First-principles data

Ge-doped wurtzite Al0.75Sc0.25N with Ge on 6.25% of cation sites and charge-compensating vacancies on 2.08% of cation sites, stress-free, single Al32Sc12Ge3N48 special quasirandom structure, collective polarization reversal through the hexagonal-BN-like intermediate
functional: r²SCAN
remark: not checked against measurements
polarization switching barrier: 148.7 meV per formula unit
energy of the switched state relative to the initial state, with the dopant sites unchanged: 5.0 meV per formula unit
half of the polarisation reversal 2P_s along the c-axis: 116.4 μC/cm2

Pca2₁ HfO2 with 9.38% Ti on the cation sites, zero stress, one Hf29Ti3O64 SQS supercell, best unconstrained minimum-energy path found for switching 32 f.u.
functional: HSE06 on r²SCAN+rVV10 geometries
remark: not checked against measurements; the saddle is unconfirmed
polarization switching barrier: 9.9 meV per formula unit

polar o-HfO2 with 6.25% of the cations replaced by Ni and 3.12% of the O sites left vacant as compensation, zero stress, single Hf30Ni2O62 SQS cell, homogeneous polarization switching with polar and spacer layers interchanged
functional: r²SCAN
remark: not checked against measurements; another path to the same state is lower
polarization switching barrier: 86.0 meV per formula unit

wurtzite GaN containing 8.33 at.% lanthanum relative to total cations, (0001) film, ε_xx = ε_yy = +3%, single SQS cell (Ga44La4N48), lowest unconstrained switching pathway found, 48 f.u. switched
functional: r²SCAN+rVV10
remark: not checked against measurements
polarization switching barrier: 77.0 meV per formula unit